Calculated properties

a substrate-free ZrO2 film 6 cation layers thick, cut parallel to the (010) plane of the antipolar Pbca crystal (indexed on a 10.1 × 5.3 × 5.1 Å cell, with 2 H2O taken up on each face per 51 Å² cell) was studied in one-shot HSE06 on r2SCAN+rVV10 orbitals and geometries (remark: the same calculation in r2SCAN+rVV10 missed its lab check; the bare film is only metastable), where its reaction energy per H2O taken up by the bare film (negative if exothermic) equals -1.862 eV. Within one-shot HSE06 on r2SCAN+rVV10 orbitals and geometries, a Pca2_1 Hf0.5Zr0.5O2 (011) slab in vacuum (8 cation layers) (polar axis c, Hf and Zr in alternate planes, with 1 × (NH2⁻ added on the positive face and H⁺ added on the negative face) per 37 Å² cell) (remark: not checked against measurements; the bare film is only metastable) is found to have a formation energy per pair of surface charges from the clean film and NH3 (negative when energetically favoured) of -1.963 eV.